When CsKPdSi2 (cesium potassium palladium silicide) (P-6m2) is calculated with HSE12, the volume per atom is 41.6 Å^3/atom.

We ran MACE-MPA-0 (machine-learned potential) on Sc2Rh4PbAl intermetallic (P4/mmm) and found that its volume per atom is 16.3 Å^3/atom.

We ran PET-OMat-S (machine-learned potential) on LaAu4Ge3 (P4/mmm) and found that its volume per atom is 21.0 Å^3/atom.

When LaInS2 (R-3m) is calculated with PET-MAD-S 1.6 (machine-learned potential), the volume per atom is 29.1 Å^3/atom.